Simulation summary

compound	space group	case	method	remark	step formation energy per period [meV]	step formation energy per length [meV/Å]
Ni	Fm-3m	A step (close-packed, with a square microfacet) on the (111) surface, unreconstructed, one layer high, from the vicinal (335) surface with terraces 7.8 Å wide	DFT (PBEsol)	the same calculation in r2SCAN+rVV10 missed its lab check	445	181.8